formula	space group	system	method	Seebeck coefficient at 900 K (doping 1e+18 per cm³) [μV/K]	Seebeck coefficient at 900 K (doping 1e+19 per cm³) [μV/K]	Seebeck coefficient at 900 K (doping 1e+20 per cm³) [μV/K]	Seebeck coefficient at 900 K (doping 1e+21 per cm³) [μV/K]
Cu2ZnSiTe2Se2	C2	holes	HSE06 with spin–orbit coupling	651	455	268	127
SiTe	Cmc2_1	CB electrons	HSE06 with spin–orbit coupling	-484	-362	-178	-84
Ba2CaIn2As4	C2/m	CB electrons	HSE06 with spin–orbit coupling	-350	-369	-199	-56
C5H5Cs	Pnma	CB electrons	HSE06 with spin–orbit coupling	-734	-536	-339	-152